Crystal  Symmetry  Theory  Remark  Energy relative to the I-4m2 structure [meV/atom]
Ni₂PtMo  I4/mmm, no. 139  WC  doubtful: it includes the strain energy of another functional's geometry  54.43